1. amorphous InGaZnO4 generated with a cooling rate of 270 K/ps, Ga atom (bonded to 4 O at 1.82 to 1.89 Å), non-defective cell, melt-quench realization 5: HSE06 on r²SCAN geometries (remark: such values missed their lab check; a learned potential made the glass) gallium-71 quadrupolar coupling C_Q -16.4 MHz